Calculated properties

When substitutional tantalum on the titanium site (Ta_Ti) (3-fold site) in Ti₈C₅ [R3̄m, no. 166] (on 1 of 16 sublattice sites) is calculated with LDA (remark: doubtful: it includes the strain energy of another functional's geometry), the ΔE_sub is 0.23 eV.
We ran SevenNet-l3i5 (machine-learned potential) on substitutional bismuth on the silicon site (Bi_Si) in Cu₂LaGeSi [I4mm, no. 107] (on 1 of 5 sublattice sites) and found that its ΔE_sub is 0.84 eV.
When substitutional tellurium on the antimony site (Te_Sb) in Al₃PAsSb [P3m1, no. 156] (1 in every 4, with +2.4% equibiaxial strain parallel to (0001) in the ordered crystal's frame) is calculated with PBEsol+D3(BJ) (remark: doubtful: it includes the strain energy of another functional's geometry), the ΔE_sub is -0.07 eV.
When substitutional silicon on the arsenic site (Si_As) in rock-salt InAs [Fm3̄m, no. 225] (on 1 of 16 sublattice sites) is calculated with PBEsol, the ΔE_sub is 0.98 eV.
We ran OFR2 on Br substituting for Te in WMo3Se6Te2 [Pmm2] (1 in 4) (remark: doubtful: it includes the strain energy of another functional's geometry) and found that its ΔE_sub is 0.37 eV.
We ran PBEsol on substitutional zirconium on the rhodium site (Zr_Rh) in Sn₂Rh [I4/mcm, no. 140] (on 1 of 8 sublattice sites) (remark: doubtful) and found that its ΔE_sub is 0.64 eV.
We ran HSE06 on P substituting for S in K2MoO3S [P-1] (1 in 4) and found that its ΔE_sub is 2.90 eV.
When substitutional selenium on the tellurium site (Se_Te) (site 2 of 5) in ordered PtS₀.₇₅Te₁.₂₅ [P3m1, no. 156] (on 1 of 20 sublattice sites) is calculated with SCAN+rVV10, the ΔE_sub is 0.02 eV.
We ran r²SCAN on substitutional iron on the vanadium site (Fe_V) in Pd₂Pt₉V [P4/mmm, no. 123] (on 1 of 4 sublattice sites) (remark: doubtful: the cells may be in different spin or electronic states, so their differences needn't come from the stated change) and found that its ΔE_sub is 0.67 eV.
We ran r2SCAN+SOC on substitutional chlorine on the carbon site (Cl_C) in AlTi₂C MAX phase (on 1 of 8 sublattice sites) (remark: doubtful: it includes the strain energy of another functional's geometry) and found that its ΔE_sub is 1.73 eV.
When substitutional tin on the antimony site (Sn_Sb) in NpSb [Fm3̄m, no. 225] (on 1 of 16 sublattice sites) is calculated with LDA (remark: doubtful: it includes the strain energy of another functional's geometry), the ΔE_sub is 1.22 eV.
We ran PET-MAD-S 1.6 (machine-learned potential) on substitutional chlorine on the selenium site (Cl_Se) (site 2 of 3) in β-Ga₂Se₃ [Cc, no. 9] (on 1 of 30 sublattice sites) and found that its ΔE_sub is 0.03 eV.
We ran PBEsol on Ag substituting for Au (10-fold site) in MgAu5As [P4/mmm] (1 in 20) and found that its ΔE_sub is 0.08 eV.
When Pb substituting for Mo in MoFe4Pt [F-43m] (1 in 4) is calculated with PBEsol (remark: doubtful), the ΔE_sub is 2.44 eV.
When substitutional barium on the lanthanum site (Ba_La) in Cu₂La₂O₅ [P4₂/m, no. 84] (on 1 of 8 sublattice sites) is calculated with HSE06 (remark: doubtful: the cell isn't fully relaxed), the ΔE_sub is 3.06 eV.
When substitutional vanadium on the titanium site in Ti₃N [R3̄c, no. 167] (on 1 of 24 sublattice sites) is calculated with N12, the ΔE_sub is 0.45 eV.